Ba2ZnWO6 (Fm-3m) | r2SCAN meta-GGA | cohesive energy 5.76 eV per atom
TBCCO-2212 (No. 139) | r²SCAN+rVV10 | cohesive energy 4.60 eV per atom
α-P4S3 (Pnma) | r²SCAN+rVV10 | cohesive energy 3.50 eV per atom
Cs₂HgS₈Sn₃ (No. 19) | r²SCAN+rVV10 | cohesive energy 3.42 eV per atom
Ru3Sn7 (Im-3m) | r2SCAN meta-GGA | cohesive energy 4.30 eV per atom
hexagonal Laves phase Al₂Hf | r2SCAN meta-GGA | cohesive energy 5.06 eV per atom
scheelite-type hafnium germanate | r2SCAN meta-GGA | cohesive energy 6.43 eV per atom
kagome Fe₃Sn₂ (No. 166) | r2SCAN meta-GGA | cohesive energy 4.01 eV per atom
Cs₂In₂O₁₆Te₆ (No. 2) | r2SCAN meta-GGA | cohesive energy 3.90 eV per atom
K2CuNbS4 (Fddd) | r2SCAN meta-GGA | cohesive energy 4.22 eV per atom
portlandite (calcium dihydroxide), r2SCAN+rVV10 optimized structure | RPA | cohesive energy 4.24 eV per atom [observed: cohesive energy 2097.9 kJ/mol (298 K, standard enthalpy of atomisation)]
rock-salt TiN (Fm-3m) | r2SCAN meta-GGA | cohesive energy 6.67 eV per atom [observed: cohesive energy 6.63 eV per atom (cubic, atomization energy from thermochemical data at 298 K)]
C15 Co₂Ta (No. 227) | r2SCAN meta-GGA | cohesive energy 5.87 eV per atom
AsBrHg₃S₄ (No. 186) | r2SCAN meta-GGA | cohesive energy 2.20 eV per atom
olivine lithium magnesium orthophosphate | r2SCAN meta-GGA | cohesive energy 5.35 eV per atom
half-Heusler hafnium nickel stannide (No. 216) | r²SCAN+rVV10 | cohesive energy 5.72 eV per atom
chalcopyrite CuInS2 (I-42d) | r2SCAN meta-GGA | cohesive energy 3.68 eV per atom
L21 AlMn₂V | r2SCAN meta-GGA | cohesive energy 4.03 eV per atom
chalcopyrite manganese germanium diarsenide | r²SCAN+rVV10 | cohesive energy 3.59 eV per atom
zinc-blende beryllium telluride | r2SCAN meta-GGA | cohesive energy 3.50 eV per atom [observed: cohesive energy 661 kJ/mol (heats of formation)]
protonated trititanate (No. 12) | r2SCAN meta-GGA | cohesive energy 5.90 eV per atom
platinum (No. 225) | r²SCAN+rVV10 | cohesive energy 6.12 eV per atom [observed: cohesive energy 564 kJ/mol (fcc, 0 K)]
CaO₃Pt (No. 63) | r2SCAN meta-GGA | cohesive energy 5.05 eV per atom
Cs2CdSn3Se8 (P212121) | r2SCAN meta-GGA | cohesive energy 3.12 eV per atom